We ran r²SCAN on Sc2Zn2In (space group Cmmm) and found that its mean net atomic charge of Sc from Bader analysis is 1.44 e, its mean net atomic charge of Zn from Bader analysis is -0.87 e and its mean net atomic charge of In from Bader analysis is -1.14 e.
We ran r²SCAN on thiospinel CuFeRh4S8 and found that its mean net atomic charge of Cu from Bader analysis is 0.58 e, its mean net atomic charge of Fe from Bader analysis is 1.15 e, its mean net atomic charge of Rh from Bader analysis is 0.63 e and its mean net atomic charge of S from Bader analysis is -0.53 e.
When Pa(BH4)3 (space group Fm-3c) is calculated with r²SCAN, the mean net atomic charge of Pa from Bader analysis is 2.15 e, the mean net atomic charge of B from Bader analysis is 1.79 e and the mean net atomic charge of H from Bader analysis is -0.63 e.
We ran r²SCAN+rVV10 on LiTl3U3Se8 (space group R-3m) and found that its mean net atomic charge of Li from Bader analysis is 0.91 e, its mean net atomic charge of Tl from Bader analysis is 0.59 e, its mean net atomic charge of U from Bader analysis is 1.94 e and its mean net atomic charge of Se from Bader analysis is -1.06 e.
When HfTe2 (space group R-3m) is calculated with r²SCAN+rVV10, the mean net atomic charge of Hf from Bader analysis is 1.82 e and the mean net atomic charge of Te from Bader analysis is -0.91 e.
When NaGaUO5 (space group C2/c) is calculated with r²SCAN, the mean net atomic charge of Na from Bader analysis is 0.91 e, the mean net atomic charge of Ga from Bader analysis is 1.96 e, the mean net atomic charge of U from Bader analysis is 3.05 e and the mean net atomic charge of O from Bader analysis is -1.18 e.
We ran r²SCAN on Sc2HfCo2 (space group Cmmm) and found that its mean net atomic charge of Sc from Bader analysis is 1.06 e, its mean net atomic charge of Hf from Bader analysis is 1.37 e and its mean net atomic charge of Co from Bader analysis is -1.75 e.
When Ba3Mn2V4O14F2 (space group C2/m) is calculated with r²SCAN+U, the mean net atomic charge of Ba from Bader analysis is 1.68 e, the mean net atomic charge of Mn from Bader analysis is 1.64 e, the mean net atomic charge of V from Bader analysis is 2.25 e, the mean net atomic charge of O from Bader analysis is -1.12 e and the mean net atomic charge of F from Bader analysis is -0.84 e.
We ran r²SCAN on Ca5Y (space group P4/mmm) and found that its mean net atomic charge of Ca from Bader analysis is 0.37 e and its mean net atomic charge of Y from Bader analysis is -1.83 e.
When C6H10O3 (space group P32) is calculated with r²SCAN+rVV10, the mean net atomic charge of C from Bader analysis is 0.43 e, the mean net atomic charge of H from Bader analysis is 0.10 e and the mean net atomic charge of O from Bader analysis is -1.19 e.
When MgNiCoF6 (space group P-31c) is calculated with r²SCAN+U, the mean net atomic charge of Mg from Bader analysis is 1.79 e, the mean net atomic charge of Ni from Bader analysis is 1.53 e, the mean net atomic charge of Co from Bader analysis is 1.54 e and the mean net atomic charge of F from Bader analysis is -0.81 e.
We ran r²SCAN on MgRh2Ge (space group P4/mmm) and found that its mean net atomic charge of Mg from Bader analysis is 1.62 e, its mean net atomic charge of Rh from Bader analysis is -0.91 e and its mean net atomic charge of Ge from Bader analysis is 0.20 e.
When ScZr12Zn3 (space group P4/mmm) is calculated with r²SCAN, the mean net atomic charge of Sc from Bader analysis is 1.14 e, the mean net atomic charge of Zr from Bader analysis is 0.24 e and the mean net atomic charge of Zn from Bader analysis is -1.36 e.
When Pt3Rh2Se10 (space group P-3m1) is calculated with r²SCAN+rVV10, the mean net atomic charge of Pt from Bader analysis is 0.15 e, the mean net atomic charge of Rh from Bader analysis is 0.31 e and the mean net atomic charge of Se from Bader analysis is -0.11 e.
We ran r²SCAN+rVV10 on Ba7B4S13 (space group C2/c) and found that its mean net atomic charge of Ba from Bader analysis is 1.50 e, its mean net atomic charge of B from Bader analysis is 1.72 e and its mean net atomic charge of S from Bader analysis is -1.34 e.
When CaRh2Zn3 (space group P6/mmm) is calculated with r²SCAN, the mean net atomic charge of Ca from Bader analysis is 1.42 e, the mean net atomic charge of Rh from Bader analysis is -0.83 e and the mean net atomic charge of Zn from Bader analysis is 0.08 e.